{"formula": "AlGa2Ge3As3O18", "sg": "No. 150", "xc": "r2SCAN+rVV10", "rigidity modulus [GPa]": 154, "Young's modulus of elasticity [GPa]": 385}
{"formula": "Cs4Bi2O5", "sg": "P-1", "xc": "r2SCAN+rVV10", "rigidity modulus [GPa]": 9, "Young's modulus of elasticity [GPa]": 24}
{"formula": "thallium gallium ditelluride (TlGaTe2)", "sg": "No. 5", "xc": "r²SCAN", "rigidity modulus [GPa]": 9, "Young's modulus of elasticity [GPa]": 24}
{"formula": "Ni2LuO5", "sg": "No. 55", "xc": "r2SCAN+U", "rigidity modulus [GPa]": 101, "Young's modulus of elasticity [GPa]": 256}
{"formula": "Nb8FeSi3", "sg": "P422", "xc": "r²SCAN", "rigidity modulus [GPa]": 109, "Young's modulus of elasticity [GPa]": 275}
{"formula": "Au3Ag2Pt13B2", "sg": "No. 157", "xc": "r²SCAN", "rigidity modulus [GPa]": 47, "Young's modulus of elasticity [GPa]": 132}
{"formula": "Li2Cu2Al", "sg": "R-3m", "xc": "r²SCAN", "rigidity modulus [GPa]": 33, "Young's modulus of elasticity [GPa]": 85}
{"formula": "Nd2Ir2O7", "sg": "Imm2", "xc": "r²SCAN", "rigidity modulus [GPa]": 68, "Young's modulus of elasticity [GPa]": 181}
{"formula": "NiMgLa2O6", "sg": "No. 148", "xc": "r2SCAN+U", "rigidity modulus [GPa]": 76, "Young's modulus of elasticity [GPa]": 199}
{"formula": "PbYGe2", "sg": "No. 63", "xc": "LDA", "rigidity modulus [GPa]": 28, "Young's modulus of elasticity [GPa]": 75}
{"formula": "LiAlGeSe4", "sg": "I-4", "xc": "r2SCAN+rVV10", "rigidity modulus [GPa]": 15, "Young's modulus of elasticity [GPa]": 40}
{"formula": "Bi17Se4", "sg": "No. 166", "xc": "r2SCAN+D4", "rigidity modulus [GPa]": 13, "Young's modulus of elasticity [GPa]": 34}
{"formula": "Mn3Pd5CuPb", "sg": "C2/m", "xc": "r²SCAN", "rigidity modulus [GPa]": 49, "Young's modulus of elasticity [GPa]": 130}
{"formula": "AlGaCu", "sg": "No. 166", "xc": "r²SCAN", "rigidity modulus [GPa]": 46, "Young's modulus of elasticity [GPa]": 119}
{"formula": "NiIn", "sg": "Cmcm", "xc": "r²SCAN", "rigidity modulus [GPa]": 22.9, "Young's modulus of elasticity [GPa]": 64.2}
{"formula": "zirconium oxide (ZrO2)", "sg": "No. 11", "xc": "r²SCAN", "rigidity modulus [GPa]": 56, "Young's modulus of elasticity [GPa]": 142, "observed": "ZrO2 (monoclinic, P21/c): shear modulus = 96.5 GPa; ZrO2 (phase not stated): Young's modulus = 210 GPa (ceramic, sintered)"}
{"formula": "Be2PbBPO7", "sg": "No. 7", "xc": "r²SCAN", "rigidity modulus [GPa]": 67, "Young's modulus of elasticity [GPa]": 156}
{"formula": "Al3BC", "sg": "No. 160", "xc": "r²SCAN", "rigidity modulus [GPa]": 123, "Young's modulus of elasticity [GPa]": 289}
{"formula": "MoTaC", "sg": "No. 164", "xc": "GGA-PBEsol", "rigidity modulus [GPa]": 152, "Young's modulus of elasticity [GPa]": 387}
{"formula": "Be2Si2C3", "sg": "No. 115", "xc": "r²SCAN", "rigidity modulus [GPa]": 216, "Young's modulus of elasticity [GPa]": 488}
{"formula": "ZnB6N6", "sg": "No. 25", "xc": "r²SCAN", "rigidity modulus [GPa]": 72, "Young's modulus of elasticity [GPa]": 176}
{"formula": "TaSrO3", "sg": "No. 62", "xc": "r²SCAN", "rigidity modulus [GPa]": 75, "Young's modulus of elasticity [GPa]": 198}
{"formula": "Au3Y", "sg": "No. 63", "xc": "r²SCAN", "rigidity modulus [GPa]": 23, "Young's modulus of elasticity [GPa]": 64}
{"formula": "Au4Ta3", "sg": "No. 139", "xc": "r²SCAN", "rigidity modulus [GPa]": 67, "Young's modulus of elasticity [GPa]": 181}
{"formula": "Fe3(BO3)2", "sg": "Pnnm", "xc": "r2SCAN+U", "rigidity modulus [GPa]": 54, "Young's modulus of elasticity [GPa]": 144}
{"formula": "MnP-type PdSi", "sg": "Pnma", "xc": "r2SCAN+rVV10", "rigidity modulus [GPa]": 69, "Young's modulus of elasticity [GPa]": 182}
{"formula": "NaCa2MgCo3Si3", "sg": "P4/nmm", "xc": "r2SCAN+rVV10", "rigidity modulus [GPa]": 37, "Young's modulus of elasticity [GPa]": 87}
{"formula": "CuAg2AsO4", "sg": "No. 1", "xc": "r²SCAN", "rigidity modulus [GPa]": 21, "Young's modulus of elasticity [GPa]": 57}
{"formula": "In3Tl2LiF12", "sg": "No. 166", "xc": "r²SCAN", "rigidity modulus [GPa]": 12, "Young's modulus of elasticity [GPa]": 32}
{"formula": "ScTb3S6", "sg": "No. 206", "xc": "r²SCAN", "rigidity modulus [GPa]": 30, "Young's modulus of elasticity [GPa]": 79}
{"formula": "BiAgO2", "sg": "No. 15", "xc": "r²SCAN", "rigidity modulus [GPa]": 11, "Young's modulus of elasticity [GPa]": 30}
{"formula": "Mg2AlNbO6", "sg": "R3", "xc": "r²SCAN", "rigidity modulus [GPa]": 94, "Young's modulus of elasticity [GPa]": 240}